Calculated properties

At the DFT-PBEsol level, WRh₂Al₃ (No. 123) shows a density of states within about 0.2 eV of the Fermi energy of 0.632 states/eV per atom, a G_VRH of 74.71 GPa, an isotropic Young's modulus in the Voigt–Reuss–Hill (VRH) scheme of 200.2 GPa, an elastic stiffness c11 of 272.0 GPa, an elastic stiffness c12 of 205.2 GPa and an elastic stiffness c13 of 168.0 GPa.
At the DFT-HSE06 level, Ta₂MoC₂Si (No. 107) shows a density of states within about 0.2 eV of the Fermi energy of 0.379 states/eV per atom.
At the DFT-HSE06 level, Mg₂YSi₂ (No. 139) shows a density of states within about 0.2 eV of the Fermi energy of 0.334 states/eV per atom.
At the DFT (LDA) level, Ta₂Ir (No. 139) (cell parameters taken from Zr₂Ir) shows a density of states within about 0.2 eV of the Fermi energy of 1.145 states/eV per atom and a ⟨vF⟩ of 3.756 10⁵ m/s.
At the DFT-PBEsol level, Ca₂PdNiZn (No. 44) shows a density of states within about 0.2 eV of the Fermi energy of 0.465 states/eV per atom, a G_VRH of 30.47 GPa, an isotropic Young's modulus in the Voigt–Reuss–Hill (VRH) scheme of 79.71 GPa, a Hill-averaged Poisson ratio of 0.308, a speed of sound (longitudinal, polycrystalline) of 4.566 km/s and a S-wave velocity of the polycrystalline material of 2.405 km/s.
At the DFT-r2SCAN level, GaSb₃As₄ (No. 164) shows a density of states within about 0.2 eV of the Fermi energy of 0.368 states/eV per atom.
At the DFT-HSE06 level, InLuZn (P-62m) (on the lattice of MgLuZn) shows a density of states within about 0.2 eV of the Fermi energy of 0.491 states/eV per atom.
At the DFT-HSE06 level, Zr6HfAl (P-6m2) (on the lattice of Ti6HfAl) shows a density of states within about 0.2 eV of the Fermi energy of 0.476 states/eV per atom.
At the LDA (VWN) level, NiIn₂ (No. 123) shows a density of states within about 0.2 eV of the Fermi energy of 0.530 states/eV per atom and a ⟨vF⟩ of 7.218 10⁵ m/s.
According to DFT-r2SCAN, ordered BaGa₀.₅Al₀.₅ (No. 160) (ε_biax = +4.5% in the (0001) plane) has a density of states within about 0.2 eV of the Fermi energy of 0.545 states/eV per atom, an E_strained − E_unstrained of 31.77 meV per atom and an average in-plane normal stress (+ tensile, − compressive) of 2.500 GPa.
At the r²SCAN+rVV10 level, 3R-TaS₂ (No. 160) (ε_biax = -2% in the (0001) plane) shows a density of states within about 0.2 eV of the Fermi energy of 0.710 states/eV per atom, a ⟨vF⟩ of 2.833 10⁵ m/s, an E_strained − E_unstrained of 14.57 meV per atom and an average in-plane normal stress (+ tensile, − compressive) of -6.035 GPa.
At the r²SCAN+SOC level, Ba₂Cd₂Au₄ZnHg (No. 21) (remark: doubtful) shows a density of states within about 0.2 eV of the Fermi energy of 0.456 states/eV per atom.
According to DFT-HSE06, HfZr2Zn3 (P4/mmm) has a density of states within about 0.2 eV of the Fermi energy of 0.196 states/eV per atom, a G_VRH of 53.98 GPa, an isotropic Young's modulus in the Voigt–Reuss–Hill (VRH) scheme of 139.7 GPa, an elastic stiffness c11 of 149.8 GPa, an elastic stiffness c12 of 94.96 GPa and an elastic stiffness c13 of 94.96 GPa.
At the DFT-r2SCAN level, Cu₂Ag₃ (No. 71) shows a density of states within about 0.2 eV of the Fermi energy of 0.253 states/eV per atom.
At the HSE12s+SOC level, W₆PtAg (No. 200) (cell parameters taken from Nb₆PtAg) shows a density of states within about 0.2 eV of the Fermi energy of 0.814 states/eV per atom.
According to DFT-HSE06, TaOsRh2 (P4/mmm) has a density of states within about 0.2 eV of the Fermi energy of 0.509 states/eV per atom, a ⟨vF⟩ of 6.102 10⁵ m/s, a Hill-averaged Poisson ratio of 0.255, a speed of sound (longitudinal, polycrystalline) of 5.869 km/s, a S-wave velocity of the polycrystalline material of 3.367 km/s and a Debye temperature from elastic constants of 457.6 K.